Computed values

Formula	Space group	Theory	Direct-transition absorption onset at α = 1 × 10⁴ cm⁻¹ [eV]	Calculated absorption onset relative to the band gap [eV]	Direct-transition absorption onset at α = 10 × 10⁴ cm⁻¹ [eV]	589 nm absorption coefficient due to k-conserving transitions [per μm]	Theoretical maximum power conversion efficiency of a 0.5 μm thick solar cell from direct absorption [%]
Rb$_{4}$HBr$_{2}$Cl	P2/m	r²SCAN+rVV10 shifted to the HSE06 gap	4.84	0.16	4.99	0.00	0.0